amorphous In-Ga-Zn oxide (In:Ga:Zn = 5:1:3), In atom (bonded to 5 O; to 6 O without the defect; 3.86 Å from the defect) at an O vacancy (charge +2; the missing O was bonded to 2 In and 2 Zn; nearest metals In at 2.1 Å, Zn at 2.4 Å, In at 2.6 Å, Zn at 2.8 Å and Zn at 2.8 Å) / HSE06 on r2SCAN geometries (remark: such values missed their lab check, which had only other elements; a learned potential made the glass; includes a lasting rearrangement of the glass) / quadrupole coupling C_Q of ¹¹⁵In: 200 MHz